Simulation summary

## pristine wurtzite ZnO(10-10), surface Zn atom (bonded to 3 O, and to C of the adsorbate; 0.3 Å above the adsorbate-free surface's top heavy atom) beside the adsorbed product of the step InMe3 → InMe2* + Me*, coverage 0.75 × 10¹⁴ cm⁻²
r²SCAN ΔSCF on r²SCAN+rVV10 geometries results
remark: its lab check passed, but had no case like this; the product may have lower forms
Zn 2p3/2 chemical shift referenced to the substrate's own Zn 2p3/2 line: -0.27 eV
initial-state term of ΔEB(Zn 2p3/2) relative to the substrate line: -0.04 eV
Zn 2p3/2 XPS shift due to final-state effects, measured from the substrate's own peak: -0.23 eV